Within r2SCAN, the Cu_Cd defect (site 6 of 7) in Cd7S2Te5 in R3m, #160 (substituted fraction x = 1/21) (remark: doubtful: the moment doesn't fit the electron count, so bands are partly filled on this k-mesh) is found to have a total magnetic moment per cell of 0.529 μ_B and a maximum site-projected spin moment of 0.124 μ_B.
The Cd_Ag defect in RbLiAg2Br4 in I222, #23 (substituted fraction x = 1/8) was studied in r2SCAN+D3(BJ)-ATM, where its total magnetic moment per cell equals 1 μ_B and its maximum site-projected spin moment equals 0.277 μ_B.
The neutral Sr_Sn defect in Sr6Sn2O in P2_1/c, #14 (36 atoms/cell) was studied in PBEsol (remark: doubtful: the moment doesn't fit the electron count, so bands are partly filled on this k-mesh), where its total magnetic moment per cell equals 2.984 μ_B and its maximum site-projected spin moment equals 0.414 μ_B.
The Co_Si defect in hexagonal chromium disilicide (substituted fraction x = 1/18) was studied in LDA (remark: doubtful: the moment doesn't fit the electron count, so bands are partly filled on this k-mesh), where its total magnetic moment per cell equals 2.805 μ_B and its maximum site-projected spin moment equals 0.740 μ_B.